formula & system & method & remark & result \\
\hline
amorphous InZnO_x (In/Zn = 1/2) & O atom (bonded to 1 In and 3 Zn at 2.05 to 2.16 Å), defect-free, quenched sample 6 & DFT-r2SCAN & such values missed their lab check; a learned potential made the glass & ¹⁷O quadrupole coupling C_Q (eQV_zz/h) 5.72 MHz; EFG asymmetry parameter η 0.30 \\
amorphous In-Ga oxide (In:Ga = 2:1) & O atom (bonded to 2 In and 1 Ga; 3.58 Å from the defect) at an O vacancy (charge 0; the missing O was bonded to 1 In and 2 Ga; nearest metals In at 1.8 Å, Ga at 1.8 Å, Ga at 2.7 Å, Ga at 3.0 Å and In at 3.6 Å) & LAK on r2SCAN geometries & such values missed their lab check; a learned potential made the glass; the structure isn't a minimum in HSE06; it may ionize in a larger cell; the sign means little, as η is near 1 & ¹⁷O quadrupole coupling C_Q (eQV_zz/h) 4.60 MHz \\
amorphous InGaO_x (In/Ga = 1/1) & O atom (bonded to 3 Ga; 3.91 Å from the defect) at an O vacancy holding one H (charge +1; as H on metal; the missing O was bonded to 2 In and 2 Ga; nearest metals Ga at 2.1 Å, In at 2.2 Å, Ga at 2.4 Å, In at 2.9 Å and In at 3.4 Å) & LAK on r2SCAN geometries & such values missed their lab check; a learned potential made the glass; the structure isn't a minimum in HSE06 & ¹⁷O quadrupole coupling C_Q (eQV_zz/h) 4.54 MHz \\
amorphous GaZnO_x (Ga/Zn = 1/1) & O atom (bonded to 1 Ga and 3 Zn at 1.85 to 2.28 Å), defect-free, quenched sample 4 & HSE06 on r2SCAN geometries & such values missed their lab check; a learned potential made the glass & ¹⁷O quadrupole coupling C_Q (eQV_zz/h) 4.51 MHz \\